According to r2SCAN+SOC, PbTa₇W₈ in C2/m (long dopant–dopant distance) (remark: doubtful: it includes the strain energy of another functional's geometry) has a defect pairing energy (negative when pairing is favourable) of -0.128 eV.

At the hybrid DFT (HSE06) level, IPt₆Te₇ in Pm (middle dopant–dopant configuration) (remark: doubtful: it includes the strain energy of another functional's geometry) shows a defect pairing energy (negative when pairing is favourable) of 0.021 eV.